Computed values

r²SCAN molecular dynamics predicts that the recoil ejection of HfCl2 from the surface of amorphous HfO2 with 6.7 OH per nm², then modified (OH replaced by Cl: 3.3 per nm²) (kick along the outward normal to the group HfCl2 as a whole with ligands that it shared with its neighbours, which has 5 Hf-O and 2 Cl-Hf bonds to the surface and whose Hf lies 3.39 Å below the highest atom, 1.19 nm² cell at 0 K, one trajectory after a recoil of 19.18 eV, the departing fragment being the kicked atoms with any ligands that hung on them, less any that have broken away) (remark: may be off, as the trajectory didn't conserve energy well; a learned potential made the glass) has a kinetic energy of the departing fragment along the normal (at 142.3 fs) of 2.50 eV, a kinetic energy of the departing fragment along the normal (at 184.3 fs) of 1.21 eV, a kinetic energy of the departing fragment along the normal (at 246.81 fs) of 0.51 eV, a kinetic energy of the departing fragment along the normal (at 370.31 fs) of 0.14 eV and a kinetic energy of the departing fragment along the normal (at 503.22 fs) of 0.25 eV.
transition-state theory on rev-vdW-DF2//r²SCAN+rVV10 gives the reaction Al-O-H* + Sn(NMe2)4 → Al-O-Sn(NMe2)3* + HNMe2 (next cycle's ligand exchange; following O-H* + AlMe3 → O-AlMe2* + CH4 and then O-AlMe2* + H2O → O-AlMe(OH)* + CH4 and then O-AlMe(OH)* + H2O → O-Al(OH)2* + CH4; the grafted Al is bonded to one O and one OH of the surface) on α-cristobalite SiO2(101) with 4.9 single silanols per nm² (1.63 nm² cell) (remark: r2SCAN+rVV10 missed its lab check on barriers; a barrierless path may exist; a lower path may exist; the products lie above the transition state; the starting surface has a lower form) a log10 of the rate constant of crossing the barrier in s⁻¹ (from the adsorbed state, 100 °C) of 11.5, a log10 of the rate constant of crossing the barrier in s⁻¹ (from the adsorbed state, 200 °C) of 11.8, a log10 of the rate constant of crossing the barrier in s⁻¹ (from the adsorbed state, 300 °C) of 12.0 and a log10 of the rate constant of crossing the barrier in s⁻¹ (from the adsorbed state, 400 °C) of 12.1.
r²SCAN+rVV10 gives the reaction O-H* + Y(MeCp)3 → O-Y(MeCp)2* + MeCpH (first ligand exchange) on hydroxylated α-Al2O3(0001), with 15.3 bridging OH per nm² (1.37 nm² cell) a H-C distance at the transition state (a bond that the reaction forms) of 1.30 Å, a Y-O distance at the transition state (a bond that the reaction forms) of 2.52 Å, a O-H distance at the transition state (a bond that the reaction breaks) of 1.43 Å, a Y-C distance at the transition state (a bond that the reaction breaks, shortest of 5) of 2.64 Å, a Y-C distance at the transition state (a bond that the reaction breaks, longest of 5) of 4.10 Å and a lower bound on the transition state's imaginary frequency of 861 cm-1.
HSE06-D3(BJ)//r²SCAN+rVV10 predicts that the reaction O-H* + InMe2(dmp) → O-InMe2* + NMe2Pr (first ligand exchange; dmp = 3-dimethylaminopropyl) on hydroxylated bixbyite In2O3(111), with 3.4 bridging OH per nm² (1.78 nm² cell) (remark: r2SCAN+rVV10 missed its lab check on barriers; a higher saddle may lie on the way) has an activation barrier (from the adsorbed state) of 0.93 eV, a transition-state energy (relative to the separated reactants) of -0.41 eV and a reverse barrier (from the adsorbed products) of 1.20 eV.